Calculated properties

r²SCAN+U predicts that MgWO4 in P-43m has a formation energy per atom of -2.45 eV per atom. Measurements on MgWO4 (monoclinic, P2/c) find a formation enthalpy of -1533.9 kJ/mol (298 K).
derived from AMSET without the carriers' screening of phonons (r²SCAN's bands fitted to HSE06's, with spin-orbit coupling), and from the phonons' Boltzmann equation (r²SCAN) predicts that PaCoGe in Pnma, No. 62 has a maximum p-type thermoelectric figure of merit at 900 K (κL scaled from 300 K) of 1.58.
r²SCAN+rVV10 gives Mg2GeS4 in Imma, No. 74 a calculated E_gap of 0.59 eV.
r²SCAN+rVV10 predicts that Cs8Rb9O4 in P-3 has a mean atomic volume of 58.8 Å³/atom.
DFT-r2SCAN gives NaCa2C6S2 in R3m, No. 160 a net magnetization of 0.00 μB per atom.
DFT-r2SCAN gives the (10-11) surface of Re2B in P63/mmc an E_vac − EF of 4.89 eV.
r²SCAN, from the optical spectrum predicts that Li2MgB3 in P6_3/mmc, No. 194 has a plasma frequency ωp of the free electrons of 6.55 eV.
r²SCAN+U gives Ba2NiTeO6 in Fm-3m, No. 225 a calculated minimum direct energy gap of 2.27 eV.
DFT-PBEsol gives the (331) surface of DyScRhAg in F-43m a γ_surf of 1.27 J/m^2.
G₀W₀@r²SCAN, before the exciton predicts that C12H14BN in P1, No. 1 has a calculated QP gap Eg (G₀W₀, no e–h interaction) of 3.46 eV.
DFT-r2SCAN predicts that a Mg5In2Ga(101) slab in I4/mcm, No. 140 has a γ_surf of 0.60 J/m^2.
DFT-r2SCAN predicts that KCu2Se2 in I4/mmm, No. 139 (spin-orbit: if heavy) has a lowest principal value of ρe-ph at room temperature from r2SCAN with any correction for spin-orbit interaction of 33.19 micro-ohm cm, a maximum-to-minimum directional resistivity ratio from r2SCAN with any spin-orbit coupling correction of 7.14, a phonon contribution to the electrical resistivity at 77 K (Ziman formula) of 9.14 micro-ohm cm, a phonon-limited TCR at room temperature (r2SCAN, including any SOC correction) of 0.348 % per K, an electron transport relaxation time τtr at room temperature (Drude model, r2SCAN, incl. any SOC correction) of 15.0 fs and a r²SCAN intraband plasma frequency with spin-orbit coupling correction, if any of 2.65 eV.
DFT-r2SCAN gives PtSi2 in Cmce, No. 64 a net magnetization of 0.00 μB per atom.
AMSET (on r²SCAN's bands) predicts that ZnBeO2 in Pna2_1, No. 33 (wavelength: 193, thickness: 1200, diameter: 40, bias: 3, gap: HSE06, bands: semilocal) has a μn (photodiode) of 159.6 cm2/V·s and a μp in the photodiode of 11.0 cm2/V·s.
DFT-r2SCAN gives Sn2Sb2Te2Se3 in P-3m1, No. 164 a calculated E_gap of 0.12 eV.
r²SCAN+rVV10 predicts that RbPrSe4 in P4/nbm, No. 125 has an elastic shear modulus of 21 GPa and a Young's modulus of 54 GPa.